Calculated properties

At the r2SCAN level, YIn2AlO6 [R3] (uniaxial [0001] strain of -0.8%) shows an effective mass of electrons of 0.33 m_e.